Calculated properties

1. Lu2Ge2O7 (space group C2/m): DFT-r2SCAN peak center of the strongest Raman line 819 cm-1, percentage share of the strongest Raman line in the spectrum's area 37, Raman efficiency (strongest line) 100 ×10⁻⁹ per cm per sr, sum of the scattering efficiencies of all Raman lines 280 ×10⁻⁹ per cm per sr, orientationally averaged clamped-ion permittivity 3.33
2. orthorhombic aluminium molybdate: DFT-r2SCAN peak center of the strongest Raman line 1023 cm-1, percentage share of the strongest Raman line in the spectrum's area 41, Raman efficiency (strongest line) 260 ×10⁻⁹ per cm per sr, sum of the scattering efficiencies of all Raman lines 630 ×10⁻⁹ per cm per sr, orientationally averaged clamped-ion permittivity 3.04
3. orthorhombic YAuSe₂ (space group No. 31): r2SCAN+rVV10 and r2SCAN peak center of the strongest Raman line 125 cm-1, percentage share of the strongest Raman line in the spectrum's area 23, Raman efficiency (strongest line) 1800 ×10⁻⁹ per cm per sr, sum of the scattering efficiencies of all Raman lines 8000 ×10⁻⁹ per cm per sr, orientationally averaged clamped-ion permittivity 8.52
4. rhombohedral thallous chlorate (space group No. 160): DFT-r2SCAN peak center of the strongest Raman line 929 cm-1, percentage share of the strongest Raman line in the spectrum's area 33, Raman efficiency (strongest line) 200 ×10⁻⁹ per cm per sr, sum of the scattering efficiencies of all Raman lines 600 ×10⁻⁹ per cm per sr, orientationally averaged clamped-ion permittivity 3.23
5. Bi6HfO8(PO4)2 (space group C2): DFT-r2SCAN peak center of the strongest Raman line 105 cm-1, percentage share of the strongest Raman line in the spectrum's area 10, Raman efficiency (strongest line) 120 ×10⁻⁹ per cm per sr, sum of the scattering efficiencies of all Raman lines 1200 ×10⁻⁹ per cm per sr, orientationally averaged clamped-ion permittivity 4.63
6. monoclinic CaLaMgTaO₆ (space group No. 7): DFT-r2SCAN peak center of the strongest Raman line 777 cm-1, percentage share of the strongest Raman line in the spectrum's area 19, Raman efficiency (strongest line) 93 ×10⁻⁹ per cm per sr, sum of the scattering efficiencies of all Raman lines 480 ×10⁻⁹ per cm per sr, orientationally averaged clamped-ion permittivity 4.16
7. wurtz-stannite Li₂CdGeO₄: DFT-r2SCAN peak center of the strongest Raman line 745 cm-1, percentage share of the strongest Raman line in the spectrum's area 17, Raman efficiency (strongest line) 48 ×10⁻⁹ per cm per sr, sum of the scattering efficiencies of all Raman lines 280 ×10⁻⁹ per cm per sr, orientationally averaged clamped-ion permittivity 3.29
8. orthorhombic PbB₅O₇F₃ (space group No. 36): DFT-r2SCAN peak center of the strongest Raman line 152 cm-1, percentage share of the strongest Raman line in the spectrum's area 15, Raman efficiency (strongest line) 16 ×10⁻⁹ per cm per sr, sum of the scattering efficiencies of all Raman lines 100 ×10⁻⁹ per cm per sr, orientationally averaged clamped-ion permittivity 2.64
9. cubic Co₂MnAl (space group No. 225): DFT-r2SCAN peak center of the strongest Raman line 247 cm-1
10. monoclinic ZnSO₄·H₂O (space group No. 15): DFT-r2SCAN peak center of the strongest Raman line 3287 cm-1, percentage share of the strongest Raman line in the spectrum's area 25, Raman efficiency (strongest line) 70 ×10⁻⁹ per cm per sr, sum of the scattering efficiencies of all Raman lines 290 ×10⁻⁹ per cm per sr, orientationally averaged clamped-ion permittivity 2.67
11. Na3Mg(CO3)(PO4) (space group P21/m): DFT-r2SCAN peak center of the strongest Raman line 963 cm-1, percentage share of the strongest Raman line in the spectrum's area 27, Raman efficiency (strongest line) 21 ×10⁻⁹ per cm per sr, sum of the scattering efficiencies of all Raman lines 78 ×10⁻⁹ per cm per sr, orientationally averaged clamped-ion permittivity 2.34
12. Zn2Mo3O8 (space group P63mc): r2SCAN+U and r2SCAN peak center of the strongest Raman line 462 cm-1, percentage share of the strongest Raman line in the spectrum's area 16, Raman efficiency (strongest line) 690 ×10⁻⁹ per cm per sr, sum of the scattering efficiencies of all Raman lines 4200 ×10⁻⁹ per cm per sr, orientationally averaged clamped-ion permittivity 6.17
13. cristobalite-like GeSe2 (space group I-42d): r2SCAN+rVV10 and r2SCAN peak center of the strongest Raman line 180 cm-1, percentage share of the strongest Raman line in the spectrum's area 57, Raman efficiency (strongest line) 7600 ×10⁻⁹ per cm per sr, sum of the scattering efficiencies of all Raman lines 13000 ×10⁻⁹ per cm per sr, orientationally averaged clamped-ion permittivity 6.93
14. GaAl2Sb3 (space group Cc): r2SCAN+rVV10 and r2SCAN peak center of the strongest Raman line 317 cm-1, percentage share of the strongest Raman line in the spectrum's area 17, Raman efficiency (strongest line) 950 ×10⁻⁹ per cm per sr, sum of the scattering efficiencies of all Raman lines 5500 ×10⁻⁹ per cm per sr, orientationally averaged clamped-ion permittivity 11.46
15. orthorhombic Ba₄PtTi₂O₁₀ (space group No. 64): DFT-r2SCAN peak center of the strongest Raman line 724 cm-1, percentage share of the strongest Raman line in the spectrum's area 27, Raman efficiency (strongest line) 390 ×10⁻⁹ per cm per sr, sum of the scattering efficiencies of all Raman lines 1500 ×10⁻⁹ per cm per sr, orientationally averaged clamped-ion permittivity 4.60
16. shortite Na₂Ca₂(CO₃)₃: DFT-r2SCAN peak center of the strongest Raman line 1102 cm-1, percentage share of the strongest Raman line in the spectrum's area 20, Raman efficiency (strongest line) 17 ×10⁻⁹ per cm per sr, sum of the scattering efficiencies of all Raman lines 88 ×10⁻⁹ per cm per sr, orientationally averaged clamped-ion permittivity 2.46